Simulation summary

amorphous In-Zn-O with In:Zn = 1:1, Zn atom (bonded to 4 O; 2.46 Å from the defect) at an O vacancy holding two H (charge +2; as one H on metal and a hydroxyl; the missing O was bonded to 2 In and 1 Zn; nearest metals Zn at 1.9 Å, In at 2.0 Å, In at 2.3 Å, In at 3.2 Å and In at 3.4 Å); r2SCAN meta-GGA (remark: such values missed their lab check; a learned potential made the glass); C_Q(⁶⁷Zn) -17.1 MHz; electric-field-gradient (EFG) asymmetry η 0.85
Al (aluminium) (Fm3̄m), Ti_Al-B_i pair, cell with 108 lattice sites, defect–defect distance 4.46 Å, 1 bridging host atom, B 6-fold coordinated to Al; PBEsol on rescaled r2SCAN geometries (remark: not checked against measurements; takes r2SCAN's k-mesh correction, which is too large for this functional; the interaction reaches far, so further shells and periodic images may matter; may not be converged with the k-mesh); E_bind (> 0 attractive, < 0 repulsive) 0.067 eV
homogeneous gas-phase protolytic reaction between MoOCl₄ and HI producing MoOCl₃I and HCl; r2SCAN-D4//ωB97X-D3(BJ) (remark: the same calculation in ωB97M-V missed its lab check on transition metals' reaction enthalpies); ΔH_rxn at 298 K 2.5 kJ mol⁻¹
gaseous HOF⁻, doublet, in loosely held pieces, anion of: hypofluorous acid; ωB97X-D3(BJ); harmonic vibrational wavenumber (mode 1 of 4, in increasing order) 471 cm⁻¹; harmonic vibrational wavenumber (mode 2 of 4, in increasing order) 995 cm⁻¹; harmonic vibrational wavenumber (mode 3 of 4, in increasing order) 997 cm⁻¹; harmonic vibrational wavenumber (mode 4 of 4, in increasing order) 1718 cm⁻¹
the gas-phase protolysis ScCp3 + HI → ScCp2I + CpH; PBE0-D3(BJ)//ωB97X-D3(BJ) (remark: the same calculation in ωB97M-V missed its lab check on activation energies); activation enthalpy ΔH‡ at 298 K for the singlet pathway from isolated reactants -5.5 kJ mol⁻¹
perovskite-phase SrTiO₃ with 2 yttrium substituted for strontium and 1 strontium vacancy for every 8 formula units, lowest arrangement found, stress-free, space group Pmm2, pseudocubic axes a ≤ b ≤ c; DFT-LDA (remark: the same calculation in PBEsol on the r2SCAN+rVV10 structure missed its lab check); optical relative permittivity parallel to a 6.14; b-axis optical permittivity 6.16; clamped-ion dielectric constant in the c direction 5.31
SrIrIn₄ (Pmma), r2SCAN-relaxed structure, b < c < a; PBEsol + Boltzmann transport with a constant mean free path (remark: the same calculation in r2SCAN missed its lab check); low-field ordinary Hall constant at 295 K for a field applied along the a direction (positive if hole-like) 8.57 ×10⁻¹⁰ m³/C; 295 K ordinary Hall coeff. (low field, B along b, − for electrons, + for holes) 8.24 ×10⁻¹⁰ m³/C; low-field ordinary Hall coeff. (295 K, B ∥ c, n-type negative) 9.54 ×10⁻¹⁰ m³/C; ordinary Hall coefficient R0 in the weak-field limit at 295 K, averaged over directions (negative for electron-like carriers) 8.79 ×10⁻¹⁰ m³/C
non-crystalline In–Ga–Zn oxide with [In]:[Ga]:[Zn] = 1:2:1, In atom (with a share of the trapped electrons; neighbours O at 2.09, 2.15, 2.32 and 2.36 Å; nearest metal Ga at 2.67 Å; 1.62 Å from the defect) at an O vacancy (charge 0; the missing O was bonded to 1 In, 2 Ga and 1 Zn; nearest metals Ga at 1.6 Å, In at 1.6 Å, Zn at 1.9 Å, Ga at 3.2 Å and Ga at 3.2 Å); LAK on r2SCAN geometries (remark: such values missed their lab check, which had only other elements; a learned potential made the glass; includes a lasting rearrangement of the glass; the sign means little, as η is near 1); C_Q(¹¹⁵In) 245 MHz; electric-field-gradient (EFG) asymmetry η 0.94
otherwise H-covered Si(001)-(2×1) with SB steps (nonrebonded), reaction Si2H6(g) → Si2H5* + H* (dissociative adsorption) at two neighbouring atoms of a step's edge (bare Si and bare Si), slab model with a 4.73 nm² lateral cell; r2SCAN+rVV10 (remark: its electronic state is in doubt); R(Si-Si) in the transition-state geometry, new bond 3.05 Å; d(H–Si) at the TS (bond formed) 2.17 Å; TS bond length of the Si–H bond that is cleaved 1.57 Å; lower bound on the imaginary vibrational wavenumber of the transition state 366 cm⁻¹
the reaction Zn(N(CH3)2)* → Zn* + N(CH3)2* on Mo(110); harmonic transition-state theory on rev-vdW-DF2 (remark: this method missed its lab check on barriers; the saddle has no imaginary mode on a rigid slab; the barrier may be too low, as DFT didn't follow the whole path); log10(kf/s⁻¹) at 200 °C 12.9; log10(kf/s⁻¹) at 300 °C 13.0; log10(kf/s⁻¹) at 400 °C 13.0; log10 kb (s⁻¹ per site, unit coverages) at 300 °C 7.8
Ca-doped polar orthorhombic Hf₀.₅Zr₀.₅O₂ (Pca2₁) with Ca on 9.38% of cation sites and charge-compensating vacancies on 4.69% of O sites, 0 GPa, one Zr₁₅Hf₁₄Ca₃O₆₁ quasirandom supercell, spatially uniform +P to −P switching, cross-plane oxygen motion through Pbcm; DFT (PBEsol) (remark: the same calculation in r2SCAN+rVV10 missed its lab check; a more distorted form of the stress-free polar phase is lower; real films switch at far lower fields); theoretical intrinsic coercivity from the steepest slope of the polarization-reversal path, forward 22.5 MV/cm; intrinsic Ec from the steepest slope of the path (backward) 18.8 MV/cm
gas-phase EI fragmentation HfF₂(NH₃) + e⁻ → [HfF(NH₃)]⁺ + F + 2e⁻; B2GP-PLYP-D3(BJ)//ωB97X-D3(BJ) (remark: not checked against measurements; the spin-orbit correction may lower a closed shell slightly too much); thermodynamic threshold energy at 0 K 12.65 eV
TiN(100) (clean surface), MoO2Cl2 adsorbed on a full inhibitor layer of 1,2,4-triazole (bound by triazole → C2H2N3* + ½ H2; 5.6 per nm²), 1.78 nm² periodic slab, gas held at 10 Pa; transition-state theory on rev-vdW-DF2//r2SCAN+rVV10 (remark: not checked against measurements; its electronic state is in doubt; with estimated vibrations); log10(equilibrium coverage) of the molecularly adsorbed species at 400 °C, as a fraction of sites and with reactions neglected -9.2
(101)-oriented α-cristobalite SiO₂ with a single-silanol surface concentration of 4.9 × 10¹⁴ cm⁻², Cl atom (bonded to Sn; 4.5 Å above the adsorbate-free surface's top heavy atom) of intact adsorbed SnCl4, surface coverage 0.61 nm⁻²; r2SCAN ΔSCF on r2SCAN+rVV10 geometries (remark: its lab check passed, but had no case like this); Cl 2p3/2 XPS binding energy referred to the vacuum level of the surface before adsorption and calibrated to a single measured peak 204.71 eV
Cu₂O(100) surface bearing 5.6 bridging OH groups per nm², representing the native oxide of copper, reaction [C6H6N]* + Hf(NMe2)4 → NMe2* + [C6H6N]Hf(NMe2)3 (Hf(NMe2)4 = tetrakis(dimethylamido)hafnium) at a full inhibitor layer of aniline (bound by aniline + OH* → C6H6N* + H2O; 4.2 per nm²), less one molecule per cell,, 1.43 nm² periodic slab, gas held at 10 Pa; transition-state theory on r2SCAN+rVV10 (remark: not checked against measurements; a higher saddle may lie on the way; an unconfirmed saddle; in the adsorbed product the ligand only bridges to the surface; the separated products may be too high; with estimated vibrations); log10 of the net rate per site in s⁻¹ at 150 °C, ignoring competing reactions -27.4; log10 of the net rate per site in s⁻¹ at 250 °C, ignoring competing reactions -23.4; log10 of the net rate per site in s⁻¹ at 350 °C, ignoring competing reactions -20.7
HCOOH* + O* -> HCOO* + OH* on Ru (101̄1); r2SCAN+rVV10//rev-vdW-DF2 (remark: not checked against measurements); reaction energy at infinite separation of the adsorbed species -0.47 eV